{"formula": "ordered PdGe0.5Si0.5", "sg": "Pmn21", "xc": "DFT (PBEsol)", "density of states within about 0.4 eV of the Fermi level [states/eV per atom]": 0.271}
{"formula": "In1 Pd1 Sn1", "sg": "P3m1", "case": "neutral Sn antisite on the In site, 27-site supercell", "xc": "DFT (r2SCAN)", "density of states within about 0.4 eV of the Fermi level [states/eV per atom]": 0.363}
{"formula": "Te2 Zr1", "sg": "P-3m1", "case": "Br-for-Te substitution, doped with 5.56% bromine and biaxially strained by -0.75% in the (0001) plane", "xc": "PBE+D3(BJ)", "remark": "doubtful: the k-mesh, or the interpolation on it, may be too coarse", "density of states within about 0.4 eV of the Fermi level [states/eV per atom]": 0.371}
{"formula": "Mo5 W2", "sg": "C2/m", "xc": "DFT (r2SCAN)", "density of states within about 0.4 eV of the Fermi level [states/eV per atom]": 0.531}
{"formula": "Al2 Co1 Rh1", "sg": "P4/mmm", "case": "neutral Co-site vacancy, 32-site supercell", "xc": "DFT (PBE)", "density of states within about 0.4 eV of the Fermi level [states/eV per atom]": 0.349, "spin polarisation near the Fermi level [%]": 0.80, "net spin moment of the cell [μB]": 0.227, "largest spin moment on one atom [μB]": 0.062}
{"formula": "Co1 Fe1 Ni1", "sg": "P3m1", "case": "Pt-for-Fe substitution, 1/9 substitution", "xc": "DFT-LDA", "density of states within about 0.4 eV of the Fermi level [states/eV per atom]": 1.308, "spin polarisation near the Fermi level [%]": -39.27, "net spin moment of the cell [μB]": 39.12, "largest spin moment on one atom [μB]": 2.339}
{"formula": "B2 IrAl", "sg": "Pm-3m", "case": "neutral Al vacancy, 32-atom cell", "xc": "optB88-vdW", "remark": "doubtful", "density of states within about 0.4 eV of the Fermi level [states/eV per atom]": 0.136}
{"formula": "Ag1 O1", "sg": "P42/mmc", "case": "Li-for-Ag substitution, 6.25% Li-doped", "xc": "DFT (PBEsol)", "remark": "doubtful: the average over energy may be far from the value at the Fermi level itself, and can even change the other way", "density of states within about 0.4 eV of the Fermi level [states/eV per atom]": 0.465}
{"formula": "ordered Hf0.5Ti0.5N", "sg": "P4/mmm", "case": "Ta-for-Hf substitution, 1/8 substitution", "xc": "DFT (PBEsol)", "density of states within about 0.4 eV of the Fermi level [states/eV per atom]": 0.385}
{"formula": "Ag2 Ga1 Li1", "sg": "Fm-3m", "case": "neutral Ga-site vacancy, 32-site supercell", "xc": "DFT (PBEsol)", "density of states within about 0.4 eV of the Fermi level [states/eV per atom]": 0.275}
{"formula": "PtPd3Si4", "sg": "Cmc21", "xc": "DFT (PBEsol)", "density of states within about 0.4 eV of the Fermi level [states/eV per atom]": 0.263}
{"formula": "Ge3 Si2 Sn1", "sg": "P3m1", "case": "Sb-for-Sn substitution, 1/4 substitution", "xc": "DFT (PBEsol)", "remark": "doubtful", "density of states within about 0.4 eV of the Fermi level [states/eV per atom]": 0.156}
{"formula": "Ag", "sg": "Fm-3m", "case": "neutral vacancy, 27-site supercell", "xc": "r²SCAN+D4", "remark": "doubtful: the k-mesh, or the interpolation on it, may be too coarse", "density of states within about 0.4 eV of the Fermi level [states/eV per atom]": 0.316}
{"formula": "Ta3CrSe8", "case": "sheet", "xc": "DFT (PBEsol)", "density of states within about 0.4 eV of the Fermi level [states/eV per atom]": 0.337, "spin polarisation near the Fermi level [%]": -17.27, "largest spin moment on one atom [μB]": 1.857}
{"formula": "N1 V1", "sg": "P63/mmc", "xc": "TPSS", "density of states within about 0.4 eV of the Fermi level [states/eV per atom]": 0.347}
{"formula": "Mo2 Nb1 Se8 W1", "sg": "Pmm2", "case": "neutral Mo-site vacancy (site 1 of 2), 24-site supercell", "xc": "rev-vdW-DF2", "density of states within about 0.4 eV of the Fermi level [states/eV per atom]": 0.620}